Calculated properties

iPrOH adsorbed on amorphous SiO2 with 2.1 OSiMe3 and 2.1 OH per nm², adsorbed without dissociation, 0.69/nm² | ωB97M-V//r2SCAN+rVV10 (remark: not checked against measurements; distant slab atoms move, so it may depend on the cell's size; one small patch, and a learned potential made the glass; the surface is metastable, as it has a lower form) | binding energy to the surface (negative if bound) -0.88 eV
Ti(OEt)4 adsorbed on hydroxylated α-Al2O3(0001), with 15.3 bridging OH per nm², adsorbed without dissociation, 0.73/nm² | HSE06-D3//r2SCAN+rVV10 (remark: not checked against measurements; counts from the monomer, though the vapour can be largely dimers) | binding energy to the surface (negative if bound) -1.71 eV